According to r2SCAN meta-GGA, amorphous Al0.9Ho0.1O1.5/Si (remark: a learned potential made the glass; this method failed its lab check) has a gate dielectric density of 3.687 g cm⁻³ and an optical dielectric constant of the insulator of 2.802. According to r2SCAN meta-GGA, amorphous Al2Sr2O5/WS2 monolayer (remark: a learned potential made the glass; this method failed its lab check) has a gate dielectric density of 3.651 g cm⁻³ and an optical dielectric constant of the insulator of 2.819.